Computed values

When the gas-phase dissociation ZnEt(SH) → Zn(SH) + C2H5 is calculated with PBE0-D3(BJ)//ωB97X-D3(BJ) (remark: not checked against measurements), the bond dissociation energy at 0 K is 2.74 eV.
We ran B2GP-PLYP-D3(BJ)//ωB97X-D3(BJ) on the dissociation of Ta(O)H into TaH and O in the gas phase (remark: not checked against measurements; includes a large, rough spin-orbit shift; a ground state's spin is unsure) and found that its bond dissociation energy at 0 K is 8.17 eV.